| Formula | Case | Method | Remark | Result |
|---|---|---|---|---|
| initially bare TiN(100), after adding 8.4 Cl per nm² | one impact of a neutral 25 eV Ar atom, incident along the normal, on a line that passes 1.36 Å from Cl 2.2 Å above the top and 1.01 Å from N 0.3 Å below the top, slab at 0 K | r2SCAN molecular dynamics | not checked against measurements; one trajectory, not a mean | number of the slab's bonds left broken between the atoms that remain, after relaxing 2; number of bonds newly made in the slab between the atoms left, after relaxation 2 |
| HfO₂(-111) (monoclinic, clean surface) | one impact of a neutral 25 eV Kr atom, incident along the normal, aimed at a point 0.1 Å from the highest Hf atom, on a line that passes 1.69 Å from O at the top and 0.10 Å from Hf 0.9 Å below the top, slab at 0 K | r2SCAN molecular dynamics | not checked against measurements; one trajectory, not a mean | number of broken bonds remaining in the slab 0.00 |
| clean Si₀.₅Ge₀.₅(100)-p(2×2) surface with buckled dimers | one impact of a neutral 50 eV Ar atom, incident at 55° from the normal, on a line that passes 0.66 Å from Si 3.0 Å below the top and 1.91 Å from Si 1.8 Å below the top, slab at 0 K | r2SCAN molecular dynamics | not checked against measurements; not converged with the k-mesh; one trajectory, not a mean | number of the slab's bonds left broken between the atoms that remain, after relaxing 12; number of bonds newly made in the slab between the atoms left, after relaxation 15 |
| Cl-passivated 2×1 Si(100) surface with each dimer atom capped by a single Cl | one impact of a neutral 50 eV Ar atom, incident at 55° from the normal, on a line that passes 0.91 Å from Cl 1.9 Å above the top and 1.65 Å from Si 1.2 Å below the top, slab at 0 K | PBEsol molecular dynamics | not checked against measurements; one trajectory, not a mean | number of the slab's bonds left broken between the atoms that remain, after relaxing 1; number of bonds newly made in the slab between the atoms left, after relaxation 1 |
| (0001) face of α-quartz SiO₂ bearing 9.7 geminal Si–OH per nm², after 2.8 HCl per nm² were added | one impact of a neutral 25 eV Ar atom, incident along the normal, aimed at a point 0.1 Å from the highest Si atom, on a line that passes 1.83 Å from H 1.2 Å above the top and 1.46 Å from H 0.7 Å above the top, slab at 0 K | r2SCAN molecular dynamics | not checked against measurements; a longer run might end differently; one trajectory, not a mean | number of the slab's bonds left broken between the atoms that remain, after relaxing 3; number of bonds newly made in the slab between the atoms left, after relaxation 4 |